Compound, Space group, Theory, Result
intermetallic CaMg6Ag4, P-6m2, r2SCAN, ⟨V_Bader⟩(Ca) 17.2 Å^3; ⟨V_Bader⟩(Mg) 8.5 Å^3; ⟨V_Bader⟩(Ag) 42.1 Å^3
C18H16O5S, P-1, r²SCAN+rVV10, splitting of the top two valence bands 0.01 eV